First-principles data

hydroxylated α-cristobalite SiO2(101) (single silanols, 4.9 OH/nm²), band of the bend of OH bonded to Si (mixed with the Si-O stretch of OH bonded to Si; the higher in wavenumber of 2 such; one mode per cell) at the reacting site after the step O-H* + HfCl4 → O-HfCl3* + HCl, 1.6 nm² cell; DFT (PBEsol) (remark: such values missed their lab check in r2SCAN+rVV10; the product may have lower forms); harmonic normal-mode frequency: 906 1/cm
otherwise H-covered Si(110), band of the Si-H stretch of SiH bonded to three Si (4 modes per cell) at the reacting site after the step SiCl4(g) → SiCl3* + Cl* (at two bonded surface atoms (bare Si and bare Si)), 1.3 nm² cell; rev-vdW-DF2 (remark: the product may have lower forms); intensity-weighted band center in the harmonic approximation: 2116 1/cm
hydroxylated monoclinic HfO2(-111) with terminal and bridging OH densities of 2.3 and 2.3 nm⁻² respectively, band of the Hf-O stretch of O bonded to Hf and Mo (mixed with the skeletal bend at Mo bonded to five O; the lower in wavenumber of 2 such; 3 modes per cell) at the reacting site after the step O-MoO2Cl* + H2O → O-MoO2(OH)* + HCl (earlier: MoO2Cl2 binds at O-H and loses Cl as HCl), 1.3 nm² cell; r2SCAN+rVV10 (remark: such values missed their lab check in r2SCAN+rVV10; the product may have lower forms; less sure, as it couples to atoms that were held); intensity-weighted band center in the harmonic approximation: 374 1/cm; harmonic frequency with H replaced by D: 355 1/cm
3C-SiC (space group No. 216), nearest-neighbor B_C–B_Si pair, 3C polytype, charge 0, C3v symmetry, local vibrational mode: the only one, mostly of atoms other than the defect's B and B, 2-fold degenerate, in a phonon gap; r2SCAN meta-GGA (remark: its lab check passed, but had no case like this); mode frequency (harmonic): 671 1/cm; wavenumber ν̃ in the harmonic approximation from the smaller displacement set of the XC functional comparison: 673 1/cm; ω_harm (¹¹B → ¹⁰B at both defect B atoms): 674 1/cm
hexagonal La2O3 (space group P-3m1), Al on La's site next to Y on La's site, charge 0, C1 but nearly Cs symmetry, local vibrational mode: the 2nd highest of 4, mostly of atoms other than the defect's Al; r2SCAN meta-GGA (remark: its lab check passed, but had no case like this); mode frequency (harmonic): 680 1/cm; harmonic frequency ω with an O atom 1.80 Å away from the defect's Al labeled as ¹⁸O instead of ¹⁶O: 660 1/cm
wurtzite GaN (space group No. 186), nearest-neighbor Sn_Ga–F_i pair, charge +1, C1 symmetry, local vibrational mode: the 3rd highest of 3, mainly a stretch of Ga-F, in a phonon gap; HSE06 at r2SCAN's lattice (remark: its lab check passed, but had no case like this); mode frequency (harmonic): 434 1/cm
clean (110) surface of molybdenum, band of the symmetric Mo-C stretch of CH bonded to two C and two Mo (mixed with the skeletal bend at CH bonded to two C and two Mo; Mo-C stretch of CH bonded to two C and Mo; one mode per cell) at the reacting site before the step C5H5* + H* → CpH (earlier: CpH dissociates at a bond to H), 1.1 nm² cell; rev-vdW-DF2 (remark: such values missed their lab check in r2SCAN+rVV10); harmonic normal-mode frequency: 350 1/cm
β-Si3N4(10-10) covered with NH2 (4.5 nm⁻²) and NH (4.5 nm⁻²), band of the wag of NH2 bonded to Si (mixed with the bend of NH bonded to Hf and Si; motion of the slab's own bonds; the lower in wavenumber of 2 such; one mode per cell) at the reacting site after the step N-H* + HfCl4 → N-HfCl3* + HCl, 1.3 nm² cell; DFT (PBEsol) (remark: such values missed their lab check in r2SCAN+rVV10; the product may have lower forms); harmonic normal-mode frequency: 738 1/cm
C-type Y2O3, nearest-neighbor Hf_Y–O_i pair, charge -2, C1 symmetry, local vibrational mode: the highest of 3, mainly a stretch of Hf-O; HSE06 at r2SCAN's lattice (remark: its lab check passed, but had no case like this); mode frequency (harmonic): 687 1/cm
hydroxylated alpha-Al2O3 (0001) carrying 15.3 × 10¹⁴ bridging OH/cm², band of the O-H stretch of hydrogen-bonded OH bonded to two Al (one mode per cell) at the reacting site before the step O-H* + O-SiMe2(NMe2)* → (O)2SiMe2* + HNMe2 (earlier: SiMe2(NMe2)2 binds at O-H and loses NMe2 as HNMe2), 1.4 nm² cell; r2SCAN+rVV10 (remark: such values missed their lab check in r2SCAN+rVV10); harmonic normal-mode frequency: 3156 1/cm; harmonic frequency with H replaced by D: 2305 1/cm